| formula | symmetry | system | method | remark | result |
|---|---|---|---|---|---|
| elemental silicon (Si) | Fd3̄m, #227 | 90° Shockley partial dislocation with an He interstitial, Burgers vector 1/6⟨112⟩, line along ⟨110⟩, glide plane (111), core structure: glide set, with the single-period reconstruction, one defect per 15.4 Å of line | HSE06 on r²SCAN geometries | the same calculation in r2SCAN missed its lab check; the clean core has a lower form, which was corrected for | dislocation binding energy for a Fermi level 0.1 eV above the valence band maximum, positive if attractive 0.38 eV; dislocation binding energy for a Fermi level 0.98 eV above the valence band maximum, positive if attractive 0.38 eV |
| gallium(III) arsenide (GaAs) | F4̄3m, #216 | V_As at the Ga core of the 90° Lomer dislocation, Burgers vector 1/2⟨110⟩, line along ⟨110⟩, glide plane (001), core structure: 5/7 ring, one defect per 16.0 Å of line | HSE06 on r²SCAN geometries | the same calculation in r2SCAN missed its lab check in Si; may be much too strong, as the cell's other dislocations add to the shear; includes the potential of a charged line, which depends on the cell; the crystal between the cell's cores is strongly sheared | dislocation binding energy for a Fermi level 0.28 eV above the valence band maximum, positive if attractive 2.32 eV; dislocation binding energy for a Fermi level 0.69 eV above the valence band maximum, positive if attractive 2.32 eV |